Crystal & Symmetry & System & Functional & Remark & Result \\
\hline
Au$_2$Pd$_3$Sn$_2$ & C2/m & Cd dopant on an Au site (Cd$_{\mathrm{Au}}$), substituted fraction x = 1/8 & DFT-HSE06 & - & density of states within about 0.4 eV of the Fermi level 0.286 states/eV per atom \\
Ru$_7$Rh$_5$ & P3m1 & - & vdW-DF & - & density of states within about 0.4 eV of the Fermi level 1.071 states/eV per atom \\
Ca$_2$Cu$_8$Sb$_3$As & Amm2 & - & DFT-PBEsol & - & density of states within about 0.4 eV of the Fermi level 0.267 states/eV per atom; energy of mixing from CaCu4Sb2 and CaCu4As2 in the P42/mnm structure 5.475 meV/atom \\
Cu$_8$P & I4/mmm & neutral P on the Cu site (P$_{\mathrm{Cu}}$) (next to 10 Cu and 2 P), supercell size: 27 atoms & vdW-DF & - & density of states within about 0.4 eV of the Fermi level 0.305 states/eV per atom \\
Hf$_4$PtSe$_6$Te$_4$ & P3m1 & P dopant on a Te site (P$_{\mathrm{Te}}$) (site 4 of 4), 8.33% P substitution & HSE06+D3(BJ) & - & density of states within about 0.4 eV of the Fermi level 0.127 states/eV per atom \\
Y$_3$Zn$_2$Ga$_4$ & C2/m & - & r2SCAN+rVV10 & - & density of states within about 0.4 eV of the Fermi level 0.441 states/eV per atom \\
Ti$_{13}$Ni$_2$ & P$\bar{1}$ & - & DFT-HSE06 & - & density of states within about 0.4 eV of the Fermi level 0.736 states/eV per atom \\
B11 TiAu & P4/nmm & - & r2SCAN+SOC & - & density of states within about 0.4 eV of the Fermi level 0.532 states/eV per atom \\
Sr5Al6 & P-6m2 & neutral Sr vacancy (16-fold site), 33-atom cell & WC & - & density of states within about 0.4 eV of the Fermi level 0.660 states/eV per atom \\
BaAu$_3$Si & P2$_1$/m & - & DFT-r2SCAN & - & density of states within about 0.4 eV of the Fermi level 0.359 states/eV per atom \\
Ti$_3$Sn & Pm$\bar{3}$m & In dopant on a Sn site (In$_{\mathrm{Sn}}$), substituted fraction x = 1/8 & r2SCAN+SOC & - & density of states within about 0.4 eV of the Fermi level 1.342 states/eV per atom \\
β-LiPb & - & Ni dopant on a Li site (Ni$_{\mathrm{Li}}$), 12.5% Ni substitution & DFT-r2SCAN & doubtful & density of states within about 0.4 eV of the Fermi level 0.418 states/eV per atom \\